Computed values

Task: estimate the transition-state theory on r2SCAN+rVV10 result for the reaction N-H* + WF6 → N-WF5* + HF on a-Si3N4 with an areal density of 4.3 per nm² for NH2 and 4.3 per nm² for NH (at a gas pressure of 10 Pa, in a 1.16 nm² simulation cell) (remark: not checked against measurements; its edge-sharing tetrahedra may be unusually reactive; one patch of a glass that a learned potential made; the slab has a lower form).
Answer: activation energy from the local Arrhenius slope for gaseous product desorption at 250 °C 0.27 eV, lg(A/s⁻¹), desorption of the gaseous product, T = 250 °C 15.4 and log10[k_des(product) (s⁻¹)] at 250 °C 12.9

Task: estimate the binary-encounter-Bethe (BEB) theory on Hartree-Fock orbitals with an ωB97M-V threshold result for gaseous HNO3 (name: nitric acid) (remark: not checked against measurements).
Answer: total EI cross section (15 eV) 0.144 Å², total EI cross section (20 eV) 0.841 Å², total EI cross section (30 eV) 2.42 Å², total EI cross section (50 eV) 4.27 Å², total EI cross section (70 eV) 5.06 Å² and total EI cross section (100 eV) 5.40 Å²

Task: estimate the LAK on r2SCAN geometries result for GaN (space group P63mc) doped with 1.2×10²¹ cm⁻³ Si (2.78% of the N sublattice) (neutral dopants in a periodic supercell, undoped r2SCAN lattice parameters, without SOC) (remark: not checked against measurements; the valence band edge is ill-defined).
Answer: computed mean energy of the second-lowest majority-spin impurity band in the gap (above the valence band edge) 0.71 eV, computed bottom of the second-lowest majority-spin impurity band in the gap (above the valence band edge) 0.61 eV, computed top of the second-lowest majority-spin impurity band in the gap (above the valence band edge) 0.950 eV, filling of the second-lowest majority-spin impurity band in the gap 100 %, share on Si of the second-lowest majority-spin impurity band in the gap 22 % and projected weight on the silicon dopant's neighbours of the second-lowest majority-spin impurity band in the band gap 25 %

Task: estimate the r2SCAN molecular dynamics result for one impact of a neutral 50 eV Ar atom on clean Si(100) (p(2×2), buckled dimers) (incident along the normal, aimed at a point 0.1 Å from the middle of the widest gap between the top atoms, on a line that passes 2.00 Å from Si 1.4 Å below the top and 0.10 Å from Si 2.7 Å below the top, slab at 0 K, depths below the host's highest atom, negative above it) (remark: one trajectory, not a mean).
Answer: projectile dNN (t = 0.8 fs) 3.79 Å, projectile dNN (t = 5 fs) 3.46 Å, projectile dNN (t = 9.2 fs) 3.06 Å, projectile dNN (t = 13.4 fs) 2.61 Å, projectile dNN (t = 17.7 fs) 2.26 Å and projectile dNN (t = 22.3 fs) 1.66 Å

Task: estimate the RPBE-D3//r2SCAN+rVV10 result for hydroxylated bixbyite In2O3(111) (3.4 bridging OH per nm²) with adsorbed HCl (0.56 intact molecules per nm²) (remark: not checked against measurements; at best metastable, as a reacted form is lower in r2SCAN+rVV10).
Answer: E_ads (negative for stable adsorption) -0.24 eV

Q: What does HSE06 ΔSCF on r2SCAN+rVV10 geometries give for an N atom (bonded to H and 2 C, and to Al of the surface) of intact adsorbed HNMe2 on OH-terminated amorphous Al2O3 (7.2 OH nm⁻²) (areal coverage of 0.90 per square nanometer) (remark: not checked against measurements; one small patch, and a learned potential made the glass; the surface is metastable, as it has a lower form)?
A: The core-level N 1s binding-energy shift (relative to N bonded to H and 2 C in gaseous HNMe2) is 1.09 eV.

Q: What does ωB97X-D3(BJ) give for gaseous SnMe3(CF3)⁺ (doublet, cation of: trimethyl(trifluoromethyl)tin)?
A: The Hirshfeld charge q(Sn) is 0.67 e, the Hirshfeld partial charge on each Me ligand is 0.02 e, the total Hirshfeld charge of the CF₃ fragment is 0.26 e, the Hirshfeld spin on Sn is 0.13, the spin population (Hirshfeld) of each Me ligand is 0.02 and the Hirshfeld spin on the CF3 fragment is 0.81.

Task: estimate the r2SCAN on r2SCAN+rVV10 geometries result for an N atom (in C2H6N; bonded to 2 C, and to 2 Hf of the surface) of the adsorbed product of the step SiMe3(NMe2) → SiMe3* + NMe2* on clean monoclinic HfO2(-111) surface (areal coverage of 0.76 per square nanometer) (remark: the product may have lower forms).
Answer: initial-state Bader charge of N (no core hole) -1.26 e, QTAIM charge of N in the presence of the core hole, including the hole's charge -1.19 e and extra electrons in the adsorbate's Bader volumes with the core hole relative to the ground state (overestimate of charge transfer) 0.30

Q: What does optB88-vdW//rev-vdW-DF2 give for HCOOH* → HCOO* + H* on ethylbenzene-precovered Mo(110) (1.7 molecules/nm²) (1.75 nm² cell, PhEt: ethylbenzene) (remark: not checked against measurements; the search may have missed a lower arrangement of the layer)?
A: The reaction energy with each species adsorbed separately is -1.19 eV.

Q: What does optB88-vdW//r2SCAN+rVV10 give for the reaction [C5H4N]* + Hf(NMe2)4 → NMe2* + [C5H4N]Hf(NMe2)3* (Hf(NMe2)4 = tetrakis(dimethylamido)hafnium) at a full inhibitor layer of pyridine (bound by pyridine → C5H4N* + ½ H2; 4.5 per nm²) on bare TiN(100) (1.78 nm² cell) (remark: not checked against measurements; from a constrained structure, not a true saddle)?
A: The ΔE‡ relative to the separated reactants is 5.09 eV and the Ea from the adsorbed state is 5.95 eV.

Task: estimate the r2SCAN+rVV10//rev-vdW-DF2 result for the reaction Al(CH3)F2* → AlF2* + CH3* on Al/Ir-terminated IrAl(110) (remark: the same calculation in rev-vdW-DF2 missed its lab check; an earlier saddle may be higher; only an estimate, as no saddle converged).
Answer: energy barrier for the surface reaction from the adsorbed initial state 0.10 eV and transition-state level on the energy profile, with the gas-phase reactant as zero -2.21 eV

Q: What does rev-vdW-DF2 give for one Zn atom on free-standing pristine monolayer 1H-NbS2 (at the transition state for passing through)?
A: The energy cost of deforming the sheet is 4.25 eV.

Task: estimate the r2SCAN ΔSCF on r2SCAN+rVV10 geometries result for a C atom (in C2H5; bonded to 2 H and C, and to Ir of the surface) of reacted GaEt3 (split into C2H5Ga (on Ir and O), C2H5 (on O) and C2H5 (on Ir)) on Ir(111)-(2×2)-O (θ = 1/4, fcc sites) (areal coverage of 0.98 per square nanometer) (remark: its lab check passed, but had no case like this; other products may be lower).
Answer: BE(C 1s) relative to the Fermi edge with single-line experimental calibration 282.67 eV

Task: estimate the rev-vdW-DF2 result for the reaction chain-C6* → 2 CCC* on Al-terminated γ-TiAl(110) (chain-C6: a chain of bare carbon atoms) (remark: not checked against measurements).
Answer: reaction energy with each species adsorbed separately -0.53 eV

Task: estimate the harmonic transition-state theory on rev-vdW-DF2 result for the reaction Ru(acac)2(CO)2* + O* → Ru(acac)(CO)2* + CH3C(O)2CHC(CH3)O* on Ru(10-15) (acac: acetylacetonate) (remark: this method missed its lab check on barriers; a much lower path may exist; DFT didn't follow the whole path).
Answer: log10 k_fwd (s⁻¹ per site, unit coverages) at 200 °C -1.6, log10 k_fwd (s⁻¹ per site, unit coverages) at 300 °C 0.9, log10 k_fwd (s⁻¹ per site, unit coverages) at 400 °C 2.7 and log10 of the reverse reaction rate per site in s⁻¹ at unit coverages and 300 °C -16.2

Q: What does HSE06 give for Al_Ta in anosovite-type tantalum(V) nitride (site 8f (6 × N, mean bond length 2.09 Å))?
A: The highest thermodynamically stable charge state is 2 e and the lowest thermodynamically stable charge state is -2 e.